Crystal & Symmetry & System & Theory & Remark & Result \\
\hline
C at the Σ3 (111)[1-10] symmetric tilt grain boundary (coherent twin) in fcc Ir & - & interstitial, 1.3 solute atoms per nm² & DFT (r2SCAN) & the solute's site lies off the boundary plane & smallest distance between an carbon atom and any iridium atom 2.03 angstrom; net Bader charge of the C solute atom -0.67 e; GB expansion along the plane normal, referenced to the clean GB 0.06 angstrom \\
HfO₂(1̄11) (monoclinic, hydroxylated, 2.3 terminal OH nm⁻² + 2.3 bridging OH nm⁻²) & - & N atom (in C4H12N2Zr; bonded to 2 C and Zr, and to Hf of the surface) of the adsorbed product of the step O-H* + O-Zr(NMe2)3* → (O)2Zr(NMe2)2* + HNMe2 (earlier: Zr(NMe2)4 binds at O-H and loses NMe2 as HNMe2), adsorption density 0.76 nm⁻² & r2SCAN ΔSCF on r2SCAN+rVV10 geometries & not checked against measurements; the product may have lower forms & N 1s core-electron binding energy shift (ΔCEBE) from N attached to 2 C and one Zr in gaseous Zr(N(CH3)2)4 0.14 eV; initial-state contribution to the N 1s core-level shift relative to N bonded to 2 C and Zr in gas-phase Zr(NMe2)4 1.09 eV; ΔE_FS, final-state part of the N 1s CLS referenced to N bound to 2 C and Zr in gaseous Zr(N(CH3)2)4 -0.95 eV \\
free pair of neutral rhenium and osmium atoms & - & state: lowest found, energy reference: free atoms & scalar-relativistic PBE0 & not checked against measurements; lacks spin-orbit coupling, which matters here & potential energy of interaction with the atoms 1.8 Å apart -0.755 eV; potential energy of interaction with the atoms 2 Å apart -2.744 eV \\
transition state of the gas-phase oxidative addition Ir(Me-amd)(CO)2 + HI → IrH(Me-amd)I(CO)2 & - & singlet path; Me-amd: N,N'-dimethylacetamidinate & ωB97X-D3(BJ) & - & absolute frequency of the imaginary mode 171 cm-1; net Hirshfeld charge on the first reactant moiety 0.23 e \\
conversion of adsorbed H₂O to adsorbed OH plus adsorbed hydrogen on Ru(0001) covered beforehand by 1.3 DMBD per nm² & - & 1.59 nm² cell, dmbd: 2,3-dimethylbutadiene & r2SCAN+rVV10//rev-vdW-DF2 & the same calculation in rev-vdW-DF2 missed its lab check on clean surfaces' barriers; any barrier to entering the layer is left out & TS energy vs. gas-phase reactant 0.05 eV \\
argutite (germanium oxide) & - & N-N pair (N(O)–N(O)), charge +1, spin 1/2, about C1 symmetry, nucleus: N with 1 N at 1.44 Å and 3 Ge at 1.92 to 2.08 Å, part of the defect, 1.44 Å from the atom with the most spin & hybrid DFT (HSE06) & this charge is never the stable one & ¹⁴N A-tensor eigenvalue of smallest magnitude -7.37 MHz; ¹⁴N principal hyperfine coupling constant (middle by magnitude) -8.37 MHz; principal ¹⁴N hyperfine coupling constant of largest magnitude 11.9 MHz; core contribution to A_iso(¹⁴N) -5.13 MHz \\
amorphous phase of In-Ga-Zn-O with 1:2:1 cation stoichiometry & - & Zn atom (bonded to 4 O; 2.21 Å from the defect) at interstitial H (charge -1; as a hydroxyl; nearest metals Zn at 2.2 Å, Ga at 2.2 Å, In at 2.7 Å, Zn at 2.8 Å and Ga at 3.1 Å) & LAK on r2SCAN geometries & such values missed their lab check; a learned potential made the glass; metals trap two of the electrons, and in HSE06 such forms are almost never as stable as charge +1; the sign means little, as η is near 1 & ⁶⁷Zn quadrupolar coupling constant C_Q 15.7 MHz \\
amorphous InGaZnO₄ slab bearing 6.9 OH per square nanometer of surface & - & band of the antisymmetric Si-Cl stretch of Cl bonded to Si (2 modes per cell) at the reacting site after the step O-H* + O-Si(SiCl3)Cl2* → (O)2Si(SiCl3)Cl* + HCl (earlier: Si2Cl6 binds at O-H and loses Cl as HCl; SiCl3 = trichlorosilyl), supercell cross-section 1.2 nm² & r2SCAN+rVV10 & such values missed their lab check in r2SCAN+rVV10; one small patch, and a learned potential made the glass; the product may have lower forms & position of the band's lowest-lying mode in the harmonic approximation 568 cm-1; harmonic vibrational frequency of the band's highest mode 582 cm-1 \\
reaction Ti(NH2)Cp2* + H* → Ti(NH2)(Cp)* + CpH* on N/Ti-terminated TiN(100) & - & - & RPBE//rev-vdW-DF2 & this method puts whole depositions too far uphill & ΔE_rxn (species adsorbed separately) -0.11 eV \\
monoclinic zirconium oxide & P2₁/c, monoclinic & Se replacing O, charge +3, spin 1/2, on the O site with 3 Zr at a mean 2.09 Å, about C1 symmetry, nucleus: Zr with 6 O at 2.03 to 2.33 Å and 1 Se at 2.98 Å, 2.98 Å from the atom with the most spin & DD-PBE0 on HSE06 geometries & this charge is never the stable one; the isotropic part is numerically unsure by about 3 MHz; the isotropic part lacks core polarization & ⁹¹Zr isotropic hyperfine coupling constant -7.26 MHz \\
initially clean Al(111) surface with Cl at a coverage of 14.5 × 10¹⁴ cm⁻² & - & recoil ejection of AlCl from the surface, kick along the outward normal to the group fragment of 1 Al and 1 Cl as a whole with ligands that it shared with its neighbours, which has 8 Al-Al and 1 Cl-Al bonds to the surface and whose Al lies 5.68 Å below the highest atom, 0.83 nm² cell at 0 K, one trajectory after a recoil of 11.31 eV, the departing fragment being the kicked atoms with any ligands that hung on them, less any that have broken away & r2SCAN molecular dynamics & - & rise of the leaving fragment at t = 377.68 fs 6.53 angstrom; rise of the leaving fragment at t = 420.14 fs 7.04 angstrom; rise of the leaving fragment at t = 470.41 fs 7.52 angstrom \\
amorphous In-Zn-O with In:Zn = 1:5 & - & H atom (neighbours Zn at 1.69 Å (which has 3 O), Zn at 1.72 Å (3 O); nearest O at 2.46 and 2.69 Å; H at 1.53 Å) at two interstitial H from a split H2 (charge 0; as one H on metal and a hydroxyl; the metals nearest to either H are Zn at 1.7 Å, Zn at 1.7 Å, Zn at 2.3 Å, Zn at 2.4 Å and Zn at 2.6 Å) & DFT (r2SCAN) & such values missed their lab check, which had only other elements; a learned potential made the glass; the sign means little, as η is near 1 & C_Q (e²qQ/h) of ²H -0.046 MHz; electric-field-gradient (EFG) asymmetry η 0.92 \\
short-circuited HfN(110)/Hf₀.₅Zr₀.₅O₂(001)/HfN(110) capacitor with a ferroelectric Pca2_1 film & - & ordered alloy, 8 cation layers thick, HfN (NaCl structure) strained to the film's in-plane lattice, single-domain state, abrupt interfaces, polarization zero at cubic fluorite & PBEsol on r2SCAN+rVV10 geometries & not checked against measurements; the electrode is strained by up to 5.1%; a band edge may be pinned at the Fermi level & internal electric field along the film normal (positive along the polarization) -3.1 MV/cm \\
Ag at the coincidence interface of Ru(0001) with Si-terminated 3C-SiC(111) & - & one solute atom per 0.76 nm², matched at 4:3 surface cells, rotated by 30°, SiC strained by 1.4% and 1.4% & RPBE & the same calculation in r2SCAN missed its lab check; an idealized interface, with no sites tried inside the SiC & Rice-Wang change in work of separation per solute atom, solute on the Ru fracture surface (negative if embrittling) -0.76 eV \\
interstitial H near the interface of amorphous Al2O3 on ZnO(11-20) & - & 2.7 Å deep in the amorphous Al₂O₃ measured from interface #1, number of bonds: 1 to O for charge +1 e, 2 to Al for charge -1 e & TASK & one site in one model; a metastable level in HSE06; not converged with the cell's size; the same calculation in HSE06 missed its lab check & (0/-1) charge transition level above the VBM of ZnO 0.27 eV \\
adsorbed Mo(CH₂CHCHCH₂)₃ on Mo(110) with preadsorbed CH₂CHCHCH₂ at 1.7 per nm² & - & cell cross-section 1.75 nm^2 & rev-vdW-DF2 & this method missed its lab check on clean surfaces; an adsorbed state may be short-lived & ΔΔE_ads vs. clean surface (positive = weaker binding) 2.83 eV \\
the gas-phase protolysis Ti(NH2)Cl3 + NH3 → Ti(NH2)2Cl2 + HCl & - & - & ωB97X-D3(BJ) & - & ΔS‡(298 K, 1 bar) relative to separated reactants on the singlet surface -161.2 J/(mol K); zero-point energy correction to the activation enthalpy from separated reactants (singlet pathway) -6.2 kJ/mol \\
the aqueous conversion of [RuO2(H2PO4)(OH)(H2O)] (trigonal bipyramidal, singlet, ligand bound by 1 phosphoryl O, protonated at phosphoryl O ×2) to [RuO2(H2PO4)(OH)(H2O)] (trigonal bipyramidal, triplet, ligand bound by 1 phosphoryl O, protonated at phosphoryl O ×2) & - & ligand, in any protonation state: phosphate & ωB97M-V/SMD//B3LYP-D4 with no outer waters & not checked against measurements; a closed shell was kept, though an open one is lower & standard Gibbs energy change at 25 °C -4.5 kJ/mol \\
amorphous In-Ga-Zn oxide (In:Ga:Zn = 3:1:1) & - & O atom (bonded to 3 In and 1 Ga; 3.14 Å from the defect) at an O vacancy holding one H (charge -1; as H on metal; the missing O was bonded to 4 In; nearest metals In at 2.2 Å, In at 2.3 Å, In at 2.5 Å, In at 2.6 Å and Ga at 3.5 Å) & HSE06 on r2SCAN geometries & such values missed their lab check; a learned potential made the glass; it may ionize in a larger cell; metals trap two of the electrons, and in HSE06 such forms are almost never as stable as charge +1; the sign means little, as η is near 1 & ¹⁷O NMR quadrupolar coupling parameter C_Q 3.16 MHz \\
the reaction WCl6* → WCl5* + Cl* on Si-terminated tetragonal WSi2(112) precovered with 6.4 Cl per nm² & - & 1.24 nm² cell & harmonic transition-state theory on optB88-vdW//rev-vdW-DF2 & the same calculation in rev-vdW-DF2 missed its lab check on clean surfaces' barriers; the layer has a lower arrangement that the search missed; the barrier may be too high, as the path starts above the reactants' lowest state; the surface itself rearranges; the layer rearranges into a higher form than its reference, and a lower one may exist; may include a further rebuilding of the surface; any barrier to entering the layer is left out; may be too fast, as any rise to the separated fragments isn't counted & log10 of the reactive sticking coefficient at 300 °C, neglecting site blocking by the layer -0.2 \\
otherwise Cl-covered Si(001)-2×1 & - & reaction I* + H* → HI(g) (recombinative desorption) at the two atoms of one dimer (Si-I and Si-H), 2.36 nm² cell & HSE06-D3(BJ)//r2SCAN+rVV10 & r2SCAN+rVV10 missed its lab check on barriers; the saddle may be that of another motion & barrier height ΔE‡ 2.40 eV; reverse energy barrier from the product state before desorption 0.10 eV; overall barrier for reaction and desorption, taken as the largest uphill energy difference from any earlier to any later state 3.19 eV \\
gallium mononitride & - & Zn-F pair (Zn(Ga)–F(N)), charge 0, spin 1/2, about C1 symmetry, nucleus: Ga with 3 N at 1.95 to 1.96 Å, with the most spin & DD-PBE0 on HSE06 geometries & this charge is never the stable one & nuclear quadrupole coupling constant (NQCC) of gallium-69 26.7 MHz; Voronoi atomic spin population ρ 0.371 electrons \\
gold & Fm3̄m, cubic & Ag diffusing by the vacancy mechanism, occupying the Au lattice site, associated with a missing Au atom & DFT (r2SCAN) & - & Bader charge on Ag in the most stable configuration 0.31 e; m_Ag, lowest-energy state 0 μ_B; defect relaxation volume in the ground state -7.0 Å³; nearest silver-gold separation in the lowest-energy state 2.90 angstrom \\
amorphous SiO₂ bearing 4.1 OH groups per square nanometer & - & Ru atom (bonded to 2 O of the surface) of the adsorbed product of the step O-H* + O-Ru(C5H5)* → (O)2Ru* + CpH (earlier: RuCp2 binds at O-H and loses Cp as CpH), adsorption density 0.69 nm⁻² & PBEsol ΔSCF on r2SCAN+rVV10 geometries & not checked against measurements; one small patch, and a learned potential made the glass; the surface is metastable, as it has a lower form; the product may have lower forms; less sure, as electrons probably drifted into a level that the hole pulls down; about the mean of a spin-split line; functionals disagree widely; less sure for a transition metal in a compound & core-level Ru 3d5/2 binding-energy shift (relative to Ru bonded to 10 C in gaseous RuCp2) 2.95 eV \\